First-principles data

germanium (space group No. 227), phosphorus on the germanium site at the undissociated screw dislocation, Burgers vector 1/2⟨110⟩, line along ⟨110⟩, core structure: glide set, reconstructed with a double period, one defect per 16.1 Å of line; r2SCAN meta-GGA; distance between phosphorus and its closest atom in the bulk, charge +1 2.43 Å; Löwdin charge of P in the bulk, charge state +1 0.07 e